Formula  Symmetry  Theory  Remark  Result
Ti3S5  C2/c, no. 15  DFT-PBEsol  -  formation energy -1.42 eV/atom
AsS3F  Pc  SOGGA11  doubtful  average electron effective mass 1.29 m0